Simulation summary

Task: estimate the WC result for Cu1 F1 Se2 in C2221, #20 (remark: doubtful: it includes the strain energy of another functional's geometry).
Answer: ΔH_f -0.58 eV atom⁻¹

Task: estimate the PBEsol result for BaLaAl2O6 in P4/mmm.
Answer: ΔH_f -2.98 eV atom⁻¹

Q: What does PBEsol give for Ba2 Br1 I3 in P-3m1, #164?
A: The ΔH_f is -1.98 eV atom⁻¹.

Q: What does PET-MAD-S 1.6 (machine-learned potential) give for tantalum titanium bismuth phosphide (TaTi3Bi2P2) in P3m1, #156?
A: The ΔH_f is -0.71 eV atom⁻¹.

Q: What does r²SCAN give for intermetallic WRu8 in I4/mmm, #139?
A: The ΔH_f is 0.10 eV atom⁻¹.

Q: What does rMS-RPBEl give for Pt2 S6 Se1 Te1 V2 in P1, #1 (spins ferromagnetic) (remark: doubtful: it includes the strain energy of another functional's geometry)?
A: The ΔH_f is -0.46 eV atom⁻¹.

Q: What does r²SCAN give for intermetallic La4CuAg2In in R-3m, #166?
A: The ΔH_f is -0.33 eV atom⁻¹.

Task: estimate the MACE-MPA-0 (machine-learned potential) result for intermetallic MoIr3Ni2 in C2/m, #12.
Answer: ΔH_f -0.04 eV atom⁻¹

Task: estimate the HSE06 result for lithium lutetium telluride (LiLuTe2) in R-3m, #166.
Answer: ΔH_f -1.46 eV atom⁻¹

Task: estimate the r²SCAN result for intermetallic Ta8Ni3Pt in Ibam, #72.
Answer: ΔH_f -0.31 eV atom⁻¹

Task: estimate the r2SCAN+SOC result for intermetallic PdAgSn4 in P4/mmm, #123.
Answer: ΔH_f -0.10 eV atom⁻¹

Task: estimate the HSE06 result for Sr2Mo2NO5 in P4/mmm.
Answer: ΔH_f -2.15 eV atom⁻¹